First-principles data

B2 nickel monoaluminide, Fe_Ni
functional: RPBE
remark: not checked against measurements
isotropic elastic dipole (positive for lattice expansion): -0.1 eV

face-centered cubic iridium, Be_Ir
functional: r2SCAN
remark: the same calculation in PBEsol missed its lab check
isotropic elastic dipole (positive for lattice expansion): -8.7 eV

B1 zirconium nitride, Ge_Zr
functional: RPBE
remark: not checked against measurements
isotropic elastic dipole (positive for lattice expansion): 2.9 eV

B2 ruthenium aluminide (Pm3̄m, no. 221), Sc_Al
functional: PBEsol
remark: not checked against measurements
isotropic elastic dipole (positive for lattice expansion): 7.7 eV

C (Fd-3m), Ag on C's site, in its lowest form at each charge
functional: DD-r²SCAN
principal value of the isotropic elastic dipole tensor, P, for q = 0 (positive = expansive): 40.6 eV

3C-silicon carbide, Ga_Si, global-minimum configuration found for each charge state
functional: HSE06
remark: not checked against measurements
one third of the trace of the isotropic elastic dipole tensor, Tr(P)/3, in the -1 charge state with the Fermi energy at the valence-band edge (positive if the defect expands the lattice): 6.7 eV

zincblende gallium arsenide (F4̄3m, no. 216), Tiᵢ, at the energy minimum of the migration path
functional: HSE06
remark: the same calculation in r2SCAN missed its lab check
one third of the trace of the isotropic elastic dipole tensor, Tr(P)/3, in the +1 charge state with the Fermi energy at the valence-band edge (positive if the defect expands the lattice): 5.6 eV

platinum (Fm3̄m, no. 225), Pd_Pt
functional: PBEsol
remark: this method missed its lab check
isotropic elastic dipole (positive for lattice expansion): -1.1 eV

diamond-cubic germanium (Fd3̄m, no. 227), Cu_Ge, global-minimum configuration found for each charge state
functional: r2SCAN
remark: the spin is unsure
principal value of the isotropic elastic dipole tensor, P, for q = 0 (positive = expansive): -1.7 eV

bcc tantalum, Ir_Ta
functional: PBEsol
remark: this method missed its lab check
isotropic elastic dipole (positive for lattice expansion): -6.5 eV

fluorite-type nickel disilicide, In_Si
functional: RPBE
remark: not checked against measurements
isotropic elastic dipole (positive for lattice expansion): 8.3 eV

diamond cubic silicon (Fd3̄m, no. 227), Osᵢ, global-minimum configuration found for each charge state
functional: DD-r²SCAN
one third of the trace of the isotropic elastic dipole tensor, Tr(P)/3, in the -1 charge state with the Fermi energy at the valence-band edge (positive if the defect expands the lattice): -0.9 eV

cubic calcium fluoride, Cuᵢ, at the energy minimum of the migration path
functional: r2SCAN
remark: not checked against measurements
one third of the trace of the isotropic elastic dipole tensor, Tr(P)/3, in the +1 charge state with the Fermi energy at the valence-band edge (positive if the defect expands the lattice): 4.6 eV

zinc-blende SiGe (F-43m), Ir on Si's site, an ordered alloy, in its lowest form at each charge
functional: DD-r²SCAN
remark: not checked against measurements
one third of the trace of the isotropic elastic dipole tensor, Tr(P)/3, in the +1 charge state with the Fermi energy at the valence-band edge (positive if the defect expands the lattice): 0.0 eV

periclase (magnesium oxide), Znᵢ, at the energy minimum of the migration path
functional: HSE06
remark: not checked against measurements
one third of the trace of the isotropic elastic dipole tensor, Tr(P)/3, in the +2 charge state with the Fermi energy at the valence-band edge (positive if the defect expands the lattice): 24.9 eV

L12 Al3Sc (Pm-3m), Y on Sc's site
functional: r2SCAN
remark: not checked against measurements
isotropic elastic dipole (positive for lattice expansion): 4.8 eV

boron nitride (F4̄3m, no. 216), Mn_B, global-minimum configuration found for each charge state
functional: HSE06
remark: not checked against measurements
one third of the trace of the isotropic elastic dipole tensor, Tr(P)/3, in the -1 charge state with the Fermi energy at the valence-band edge (positive if the defect expands the lattice): 29.5 eV

bcc tungsten, Mg_W
functional: PBEsol
remark: this method missed its lab check
isotropic elastic dipole (positive for lattice expansion): 0.7 eV

zinc-blende AlAs (F-43m), Ge on Al's site, in its lowest form at each charge
functional: r2SCAN
remark: not checked against measurements
one third of the trace of the isotropic elastic dipole tensor, Tr(P)/3, in the +1 charge state with the Fermi energy at the valence-band edge (positive if the defect expands the lattice): 0.1 eV

Ag (Fm-3m), Re on Ag's site
functional: r2SCAN
remark: the same calculation in PBEsol missed its lab check
isotropic elastic dipole (positive for lattice expansion): -1.2 eV

face-centered cubic cobalt, Mg_Co
functional: RPBE
remark: this method missed its lab check
isotropic elastic dipole (positive for lattice expansion): 6.6 eV

Rh (Fm-3m), Mo on Rh's site
functional: RPBE
remark: the same calculation in PBEsol missed its lab check
isotropic elastic dipole (positive for lattice expansion): 2.0 eV

zincblende gallium phosphide (F4̄3m, no. 216), Siᵢ, at the energy minimum of the migration path
functional: r2SCAN
remark: a rival form or path lies close; not checked against measurements
one third of the trace of the isotropic elastic dipole tensor, Tr(P)/3, in the +2 charge state with the Fermi energy at the valence-band edge (positive if the defect expands the lattice): 12.0 eV

Mo (Im-3m), Zr on Mo's site
functional: r2SCAN
remark: the same calculation in PBEsol missed its lab check
isotropic elastic dipole (positive for lattice expansion): 8.1 eV